## CaAlO(BO₃) (space group Ccc2)
r²SCAN shifted to the HSE06 gap results
refractive index at 589 nm (along a): 1.59
refractive index at 589 nm (along b): 1.58
refractive index at 589 nm (along c): 1.61

## Sc₆Ga₂Al intermetallic (space group P6̄2m)
r2SCAN meta-GGA results
resistivity times mean free path along worst axis: 73.9 ×10⁻¹⁶ Ω m²
spin polarisation of current: 52 %